L10 NiCu
functional: r2SCAN, for the best-conducting or the mean polarisation
lowest plasmon resonance energy (max-conductivity or avg. polarization): 4.84 eV

ZnSc$_6$S$_4$ (No. 63)
functional: r2SCAN, for the best-conducting or the mean polarisation
remark: above a zero of ε1 at 2.55 eV that is too damped to count
lowest plasmon resonance energy (max-conductivity or avg. polarization): 18.05 eV

Hf$_8$C$_5$ (No. 166)
functional: r2SCAN, for the best-conducting or the mean polarisation
remark: above a zero of ε1 at 1.05 eV that is too damped to count
lowest plasmon resonance energy (max-conductivity or avg. polarization): 20.62 eV

Ba$_8$O$_7$ (No. 166)
functional: r2SCAN, for the best-conducting or the mean polarisation
lowest plasmon resonance energy (max-conductivity or avg. polarization): 1.41 eV

Ba$_2$SrLaZr$_2$Ti$_2$N$_8$ (No. 99)
functional: r2SCAN+rVV10, for the best-conducting or the mean polarisation
lowest plasmon resonance energy (max-conductivity or avg. polarization): 1.00 eV

NaSr$_2$Ta$_3$O$_9$ (No. 165)
functional: r2SCAN, for the best-conducting or the mean polarisation
lowest plasmon resonance energy (max-conductivity or avg. polarization): 2.13 eV

CaMg$_2$Rh (No. 62)
functional: r2SCAN, for the best-conducting or the mean polarisation
lowest plasmon resonance energy (max-conductivity or avg. polarization): 7.49 eV

ScAg$_3$In$_2$ (No. 194)
functional: r2SCAN, for the best-conducting or the mean polarisation
lowest plasmon resonance energy (max-conductivity or avg. polarization): 10.59 eV

AgCd$_7$Ga$_{27}$Al$_5$N$_{32}$ (No. 156), wavelength: 555, thickness: 200
functional: r2SCAN, for the best-conducting or the mean polarisation
remark: above a zero of ε1 at 0.60 eV that is too damped to count
lowest plasmon resonance energy (max-conductivity or avg. polarization): 18.46 eV

Sr4La5C18 (C2/m)
functional: r2SCAN, for the best-conducting or the mean polarisation
lowest plasmon resonance energy (max-conductivity or avg. polarization): 1.96 eV

In8GeO8 (Fm-3m), wavelength: 633, thickness: 10
functional: PBEsol, for the best-conducting or the mean polarisation
remark: above a zero of ε1 at 0.64 eV that is too damped to count
lowest plasmon resonance energy (max-conductivity or avg. polarization): 11.80 eV

Ca$_4$DyO$_5$ (No. 87)
functional: r2SCAN, for the best-conducting or the mean polarisation
lowest plasmon resonance energy (max-conductivity or avg. polarization): 2.04 eV